{"compound": "H-terminated Si(110) (one H per surface Si atom)", "system": "etch step (*Si)Si(OH)3 + HF(g) → *SiH + SiF(OH)3(g) (HF breaking the last Si-Si back bond; once the site has reacted with 2 H2O), 1.25 nm² cell", "method": "r²SCAN+rVV10", "remark": "this method missed its lab check on barriers; may include the relief of strain in an etched pit", "reverse activation barrier with respect to the adsorbed final state [eV]": 4.29}